Ti$_{2}$VMoC$_{4}$(11-20) surface (R3m, No. 160), 6.0 Å thick / HSE12s / calculated band gap 0.00 eV
Ta$_{4}$NbN$_{5}$ (Cm, No. 8) / AM05 / density of states within about 0.4 eV of the Fermi level 0.089 states/eV per atom